Q: What does RPBE give for trigonal Nb3VSe8 (P3m1, #156) (remark: doubtful: it includes the strain energy of another functional's geometry)?
A: The formation energy is -0.67 eV/atom.

Q: What does optB88-vdW give for rhombohedral InGaAsCl (R3m, #160)?
A: The formation energy is -0.47 eV/atom.

Q: What does DFT (PBE) give for trigonal PbSiCSn (P3m1, #156)?
A: The formation energy is 0.78 eV/atom.

Task: estimate the DFT (PBEsol) result for CuPt-ordered Ga2PAs (R3m).
Answer: formation energy -0.34 eV/atom